Relaxed structures from a DFT study of an O vacancy near the interface of Al2O3 on In-terminated InAs(001)

They can include metastable forms and reference structures, such as a clean host or a free molecule. Learned potentials proposed many of the starting structures, and made any amorphous part.

A periodic cell (Al124As80H4In96O207), relaxed in HSE06:
511
Lattice="12.2171 12.2171 0 -12.2171 12.2171 0 -0.1269 -0.2775 28.9809" pbc="T T T"
In 3.325 5.515 0.043
In 3.302 17.693 0.009
O -2.081 10.027 0.073
In -9.557 12.375 0.276
In 2.715 12.438 0.322
In -5.902 8.76 0.505
In 6.329 8.844 0.524
In -0.26 9.031 0.497
In -3.246 6.155 0.581
In 9.346 11.826 0.614
In 6.19 15.262 0.599
In -3.307 18.374 0.579
In -0.263 21.227 0.569
In -2.956 11.836 0.689
In -6.1 15.251 0.661
As 1.428 4.222 1.433
As 1.42 16.438 1.465
As 4.49 7.375 1.663
As 4.462 19.546 1.655
As -1.407 1.385 1.833
As 1.469 10.611 1.767
As -7.848 13.688 1.846
As 1.468 22.801 1.796
As -1.468 13.584 1.916
As 4.435 13.74 1.855
As -4.811 10.607 2.007
As 7.475 10.66 1.991
As -1.564 7.434 2.096
As 7.564 16.816 2.14
As -1.613 19.629 2.109
As -4.687 16.821 2.159
In 0.096 5.807 3.232
In 3.006 8.998 3.205
In 3.018 21.185 3.219
In 2.862 3.015 3.325
In 9.191 15.141 3.334
In 2.88 15.234 3.346
In 0.071 18.024 3.258
In -3.158 9.051 3.416
In 9.054 9.059 3.446
In 0.03 12.075 3.446
In -6.332 12.16 3.427
In 5.924 12.181 3.431
In -3.07 15.154 3.373
In 0.026 24.31 3.432
In 5.91 6.083 3.519
In 5.915 18.269 3.501
As 1.514 7.453 4.788
As 1.505 19.664 4.799
As -1.493 4.418 4.869
As 4.406 4.461 4.932
As -7.765 10.498 4.872
As 4.467 10.515 4.856
As -1.587 10.569 4.91
As -10.728 13.65 4.94
As -4.669 13.631 4.867
As 1.49 13.649 4.944
As 7.586 13.647 4.866
As -1.51 16.634 4.891
As 4.414 16.68 4.95
As -1.576 22.797 4.912
As -4.696 7.553 4.951
As 7.521 7.565 4.976
In -3.106 5.956 6.335
In -0.057 8.958 6.343
In -9.234 12.061 6.414
In -3.153 12.09 6.412
In 2.994 12.065 6.412
In 9.077 12.093 6.42
In -6.204 15.15 6.396
In 6.033 15.151 6.399
In -3.11 18.178 6.36
In -0.053 21.182 6.356
In -0.076 2.899 6.464
In 2.949 6.01 6.473
In -6.194 9.072 6.465
In 6.014 9.084 6.474
In -0.08 15.113 6.473
In 2.949 18.229 6.487
As -1.605 7.464 7.904
As 1.437 10.527 7.888
As -7.697 13.587 7.933
As 4.528 13.592 7.931
As -4.655 16.67 7.905
As 7.577 16.679 7.905
As -1.597 19.682 7.916
As 1.44 22.748 7.903
As 1.433 4.44 7.977
As 4.529 7.505 7.976
As -4.671 10.593 7.986
As 7.555 10.593 7.987
As -1.646 13.609 7.964
As 10.588 13.611 7.965
As 1.425 16.662 7.986
As 4.532 19.73 7.981
In -3.134 8.998 9.437
In -9.198 9.087 9.449
In 3.005 9.072 9.434
In -0.102 12.041 9.419
In 2.976 15.111 9.45
In -3.132 21.209 9.442
In -0.093 24.267 9.434
In -0.149 5.914 9.482
In -6.185 12.121 9.537
In 6.035 12.118 9.527
In -9.243 15.104 9.454
In -3.176 15.149 9.481
In 9.059 15.153 9.471
In -0.147 18.136 9.508
In -6.172 18.154 9.489
In 6.057 18.166 9.485
As 1.48 7.461 10.844
As 1.49 19.697 10.857
As 1.415 1.375 10.98
As -4.631 7.473 11.01
As -1.613 10.536 10.956
As 4.474 10.602 11.02
As 1.404 13.59 10.959
As 7.552 13.672 11.043
As -7.692 16.573 10.993
As 4.526 16.591 10.983
As -4.632 19.675 11.002
As -1.602 22.744 10.952
As -1.647 4.386 11.08
As -7.741 10.619 11.05
As -4.684 13.679 11.069
As -1.667 16.606 11.087
In 0.007 8.985 12.347
In 2.932 5.914 12.388
In 2.954 18.161 12.394
In 0.022 21.221 12.372
In -6.185 9.021 12.49
In 6.015 8.994 12.467
In -3.117 12.096 12.484
In 9.103 12.079 12.461
In 2.949 12.172 12.541
In -0.116 2.811 12.587
In -3.12 5.978 12.611
In -9.271 12.182 12.589
In -0.131 15.017 12.569
In 6.002 15.13 12.636
In -3.151 18.185 12.635
In -6.232 15.131 12.689
As -1.384 7.476 13.905
As 4.354 7.5 13.865
As 1.409 10.55 13.948
As 7.48 10.637 13.908
As -1.399 19.702 13.894
As 4.397 19.718 13.901
As 1.448 4.404 14.01
As -4.719 10.649 13.953
As 1.433 16.637 13.962
As 1.402 22.785 13.995
As -1.574 13.441 14.201
As 10.647 13.421 14.173
As 4.447 13.6 14.194
As 7.455 16.742 14.191
As -4.805 16.763 14.241
As -7.802 13.624 14.273
In 9.187 9.132 15.141
In -2.986 9.14 15.154
In 8.748 14.772 15.344
In -3.47 14.81 15.389
In -9.255 9.131 15.507
In 2.925 9.12 15.503
In 3.17 15.488 15.52
In -0.009 18.144 15.521
In 0.008 5.927 15.554
In 5.589 6.007 15.649
In 5.723 18.217 15.624
H -3.975 19.89 15.637
In 3.12 3.27 15.672
H -3.967 7.711 15.665
In -0.202 11.637 15.698
In -6.342 11.882 15.716
In 5.871 11.857 15.678
In -0.218 23.904 15.755
O -5.023 13.535 16.019
O 7.176 13.52 15.984
O -7.456 10.056 16.125
O 4.722 10.079 16.093
O -1.237 22.113 16.237
O -1.214 9.888 16.269
O 4.012 17.209 16.483
O 3.932 5.012 16.614
O -1.329 5.079 16.75
O -1.343 17.346 16.752
O 6.357 7.53 16.884
O 1.342 6.702 17.035
O -5.805 7.499 16.955
O 3.754 7.686 17.043
O 1.398 18.896 16.968
O 3.797 19.89 17.132
Al -7.026 8.729 17.214
Al 5.14 8.748 17.181
O 8.253 9.776 17.221
O -11.025 12.276 17.244
O 1.143 12.292 17.213
O -3.83 9.77 17.299
O 2.388 14.814 17.337
O 8.92 14.833 17.387
O -3.311 14.876 17.438
O 1.747 21.798 17.437
O 2.319 2.594 17.479
O 1.72 9.637 17.461
O -2.44 7.679 17.593
Al -4.224 8.036 17.582
Al 7.924 8.034 17.553
Al 3.04 18.294 17.559
O -2.499 19.925 17.601
Al 2.978 6.133 17.708
Al 7.233 13.532 17.749
O -0.789 1.668 17.755
Al -2.396 5.906 17.765
Al -4.961 13.559 17.785
O -0.761 14.046 17.819
Al -2.43 18.151 17.766
Al -1.48 21.373 17.811
O -4.04 5.291 17.855
Al -1.503 9.187 17.86
O -6.2 12.265 17.938
O 5.986 12.254 17.905
Al 0.917 13.9 17.93
O -4.07 17.541 17.877
Al 0.881 1.633 18.057
Al 1.312 8.092 18.135
Al 1.334 20.253 18.108
Al -10.337 11.092 18.34
Al 1.832 11.151 18.368
O 8.63 12.625 18.412
Al 8.642 10.903 18.486
Al -3.527 10.95 18.545
O -3.554 12.671 18.451
O -6.446 9.597 18.589
O 5.624 9.589 18.605
Al 8.216 15.934 18.553
Al -4.031 15.976 18.6
O 10.405 10.622 18.75
Al 9.952 13.897 18.66
Al -2.24 13.976 18.722
O 6.714 14.965 18.716
O -1.769 10.671 18.81
O -5.514 14.977 18.761
O -0.222 8.471 18.942
O -8.772 11.389 18.897
O 3.396 11.495 18.905
O 2.629 17.073 18.938
O -0.224 20.638 18.879
Al -7.091 11.192 18.989
Al 5.065 11.219 18.968
Al 2.949 15.335 18.953
Al 2.807 3.112 19.119
O 2.544 4.858 19.104
O 2.501 7.391 19.226
O -4.574 7.67 19.334
O 7.502 7.703 19.276
O 2.434 19.545 19.29
O 5.55 17.314 19.422
O -2.177 5.889 19.51
O -6.719 17.321 19.451
O -2.161 18.103 19.503
O 1.606 14.337 19.594
O 1.462 2.124 19.752
O -3.038 2.93 19.828
O -11.418 11.453 19.827
Al -5.803 6.474 19.87
Al 6.367 6.483 19.893
O 7.998 10.188 19.912
O 0.782 11.553 19.872
O -3.015 15.259 19.877
O -4.161 10.224 19.968
Al 5.821 15.734 20.046
Al 11.206 11.45 20.085
O -8.029 14.825 20.129
O 4.244 14.853 20.079
Al -6.466 15.73 20.06
Al -5.611 9.143 20.197
Al 6.53 9.129 20.164
Al -1.021 11.526 20.159
O -6.909 7.796 20.302
O 10.641 13.091 20.259
O -1.613 13.16 20.317
O 0.25 18.381 20.333
O -0.714 3.442 20.438
O 0.251 6.211 20.414
O 5.252 7.789 20.385
Al 1.963 17.906 20.401
Al 3.54 7.894 20.541
O -0.668 15.594 20.499
Al -0.596 20.011 20.534
Al 3.602 20.089 20.499
Al -1.081 5.085 20.596
Al 1.885 5.564 20.621
Al -0.568 7.847 20.599
Al -1.06 17.242 20.551
O 5.527 10.79 20.744
Al -3.172 6.693 20.781
O -6.639 10.735 20.756
O -2.305 8.208 20.944
Al -3.133 18.773 20.87
Al 0.847 15.015 21.028
O -2.347 20.333 20.957
O -4.734 6.072 21.239
O -9.199 9.369 21.197
O 2.976 9.415 21.244
O -4.75 18.268 21.231
Al -2.088 2.319 21.28
Al 0.632 2.751 21.335
Al -10.595 12.043 21.336
Al 8.892 9.696 21.371
Al -3.266 9.755 21.441
Al 1.545 12.193 21.394
Al -2.129 14.613 21.377
O -1.622 22.666 21.419
O 3.054 6.519 21.525
O -1.598 10.568 21.54
O 3.136 18.703 21.472
O -8.85 12.208 21.576
O 3.303 12.326 21.605
O 5.961 13.308 21.62
Al 4.258 13.867 21.628
O -5.55 15.783 21.584
O 6.743 15.791 21.565
O 1.728 16.445 21.558
O -6.276 13.273 21.652
Al -7.989 13.803 21.657
O 1.601 4.198 21.806
O -2.073 5.659 21.919
O -4.826 8.796 21.931
O 7.328 8.808 21.917
Al -8.079 10.575 21.921
Al 4.076 10.665 21.918
O -2.09 17.701 21.886
O 0.29 20.5 21.918
O 0.284 8.321 22.01
O 0.83 13.639 22.11
O 1.036 1.22 22.177
Al -5.6 11.723 22.248
Al 6.591 11.723 22.181
O 8.272 11.162 22.278
O 0.854 10.976 22.445
O -3.924 11.165 22.371
O -3.453 13.898 22.362
O 8.856 13.911 22.397
O 0.868 23.056 22.397
Al 1.659 9.381 22.508
Al 1.705 21.476 22.454
Al -5.155 14.379 22.611
Al 7.121 14.377 22.587
O -0.874 2.614 22.688
Al -5.102 5.158 22.706
Al -5.164 17.344 22.698
O 3.894 14.922 22.926
Al 4.062 18.625 22.947
O 5.248 5.153 22.996
Al 4.015 6.418 22.984
O -8.346 14.844 22.964
O -1.252 15.218 22.954
O 5.317 17.393 22.983
Al -0.775 22.754 22.963
O -7.353 7.916 23.116
Al -0.779 10.823 23.103
O 5.368 10.949 23.149
O 4.806 7.929 23.192
O -6.814 10.881 23.167
Al 1.513 16.808 23.333
Al -5.65 8.159 23.384
Al 6.516 8.162 23.368
O 10.837 12.168 23.446
Al 8.971 12.351 23.417
O 0.145 17.837 23.409
Al -0.152 1.234 23.523
O -3.683 4.423 23.498
Al -3.236 12.429 23.465
O -1.365 12.474 23.515
O -3.781 16.565 23.52
O 0.081 5.658 23.591
O -9.166 10.337 23.562
O 3.02 10.469 23.596
Al -1.796 17.132 23.598
Al 1.482 4.588 23.667
Al -1.853 5.311 23.678
Al -0.147 13.95 23.657
O -5.062 12.79 23.795
O 7.171 12.805 23.751
Al 0.02 19.624 23.829
O 1.815 20.391 23.794
Al 0.044 7.549 23.851
O 1.766 8.331 23.873
Al -7.43 15.924 23.926
Al 4.842 15.962 23.907
O -5.014 18.837 23.933
O -4.947 6.636 23.986
O 2.869 17.774 24.013
O 2.872 5.718 24.144
O -0.722 21.466 24.135
O -0.699 9.481 24.224
O -5.849 15.068 24.198
O 6.426 15.112 24.156
O -1.762 6.98 24.345
O 1.086 15.377 24.26
O -1.749 18.899 24.304
Al -7.929 11.253 24.428
Al 4.288 11.381 24.423
O 8.907 11.322 24.935
O -5.617 9.074 24.972
O 6.563 9.083 24.969
O -3.277 11.365 24.977
O -7.716 12.842 25.033
O 4.543 12.966 25.031
Al 2.666 21.353 25.038
O 0.654 0.987 25.118
Al -3.844 3.668 25.087
Al 2.638 9.291 25.083
Al -3.943 15.835 25.116
O -2.106 4.262 25.274
O 0.605 13.177 25.256
Al -5.732 13.468 25.345
Al 6.535 13.534 25.31
O -2.196 16.347 25.346
O 4.485 4.445 25.548
Al -4.707 10.461 25.549
Al 7.477 10.47 25.55
O 4.537 16.761 25.533
Al 1.388 2.687 25.645
O 0.369 7.625 25.735
Al 3.388 18.151 25.703
Al -5.012 18.592 25.709
O 0.46 19.779 25.696
O 3.603 19.938 25.739
Al 3.651 6.082 25.791
Al -4.83 6.443 25.786
O 3.478 7.916 25.843
O -7.997 10.113 25.771
O 4.229 10.253 25.77
Al -0.223 9.376 25.947
O -4.064 14.23 25.927
O 8.236 14.259 25.851
Al 1.317 14.726 25.877
Al -0.234 21.48 25.866
O 1.436 22.397 25.921
O 1.432 10.263 26.039
Al -1.902 19.083 26.009
O -4.906 4.656 26.148
Al -1.676 7.009 26.096
Al 5.14 8.517 26.114
Al -6.992 8.421 26.17
O -5.764 11.711 26.228
O 6.474 11.771 26.216
O -5.019 16.841 26.165
O 5.576 6.795 26.286
Al -11.522 11.829 26.323
O -0.822 23.161 26.319
O -3.399 7.132 26.539
O -0.838 11.006 26.492
Al 9.712 11.181 26.522
Al 0.67 11.87 26.453
O -3.604 19.324 26.463
O -6.313 6.877 26.565
Al -2.528 11.223 26.586
Al -8.154 13.55 26.587
Al 4.144 13.655 26.61
O -6.609 14.395 26.706
O -9.517 14.489 26.663
O 5.686 14.511 26.674
O 2.786 14.617 26.703
Al -1.239 4.095 26.788
Al -6.587 16.171 26.768
Al 5.711 16.309 26.759
O -1.553 20.642 26.825
O 0.244 3.177 26.902
O -3.769 9.975 26.949
O 8.425 9.991 26.942
Al -1.327 16.26 26.854
O -0.722 5.765 27.043
O -1.447 8.527 27.02
O 0.198 15.407 27.025
O -0.86 17.958 27.024
O 2.447 5.761 27.098
Al -7.11 10.954 27.101
Al 5.139 11.023 27.111
O 2.286 17.882 27.059
Al 0.872 6.656 27.159
Al 0.727 18.825 27.157
Al -3.51 14.046 27.639
Al 8.778 14.049 27.567
O -6.71 9.384 27.726
O 5.535 9.411 27.683
O -8.194 12.145 27.727
O 4.086 12.243 27.746
O 9.512 12.443 27.677
Al -3.124 20.804 27.747
O -2.075 2.922 27.83
Al -3.099 8.604 27.816
O -2.785 12.447 27.761
O -11.281 12.545 27.944
O -2.134 15.121 27.939
O 0.979 12.66 28.027
H -3.001 5.043 28.129
H -3.095 17.29 28.099
O -7.197 16.472 28.397
O 5.034 16.503 28.382
O 0.997 7.603 28.57
O 0.907 19.78 28.553
In -0.183 2.095 28.685
O 7.592 13.945 28.797
In -0.248 14.341 28.841
O -4.689 13.948 28.872
O -4.215 19.977 28.918
O -2.148 21.945 28.928
O -4.191 7.745 28.96
